HSE06+D3(BJ) gives Ru$_4$SeCl$_9$Br$_2$ (P1) (middle pair) (remark: doubtful: it includes the strain energy of another functional's geometry) an energy of the pair relative to the two isolated defects of 0.178 eV.